We ran HSE06 on a neutral Al antisite on the Ag site (AlAg) (site 3 of 3) in tetragonal AlAg₅ [P4/mmm] (24-atom host supercell, Ag-rich regime) (remark: doubtful: it includes the strain energy of another functional's geometry) and found that its formation enthalpy is -0.17 eV.

When the (11-20) surface of ScAgSn [P-6m2] (9.3 Å film) is calculated with vdW-DF, the density of states N(E) averaged over approximately EF ± 0.2 eV is 0.835 states/eV per atom.

When a Pb atom occupying an As lattice site (PbAs) (4-fold site) in monoclinic CdAs₄ [P2₁/c] (1 of 24 replaced) is calculated with rMS-RPBEl (remark: doubtful: it includes the strain energy of another functional's geometry), the ΔE_sub is 0.59 eV.

When a (100)-oriented surface of monoclinic SnZrS₄ [P2₁] (t_film = 18.7 Å) is calculated with GGA-PBEsol, the calculated energy gap is 0.61 eV.

We ran r²SCAN on a neutral vacancy on the Ge sublattice (VGe) (site 5 of 8) in monoclinic SnGe₈Si₃ [Pm] (calculated in a cell of 24 atoms) (remark: doubtful: a label or description may not fit the structure that was computed) and found that its average outward displacement of the defect's nearest neighbors is -0.610 Å.

When AlB2P3 [P3m1] is calculated with GGA-PBEsol, the density of states N(E) averaged over approximately EF ± 0.4 eV is 0.115 states/eV per atom.

We ran GGA-PBEsol on a neutral vacancy on the Tc sublattice (VTc) in tetragonal TcCs₂Cl₄I₂ [I4/mmm] (36-atom supercell, referenced to the pure elements) and found that its formation enthalpy is 3.04 eV.

When CaPtPdGa5 [Imm2] is calculated with GGA-PBEsol, the density of states N(E) averaged over approximately EF ± 0.2 eV is 0.292 states/eV per atom.